Sc4Co3Ru intermetallic [P4/mmm], (113) surface by r²SCAN => surface energy 2.04 J/m²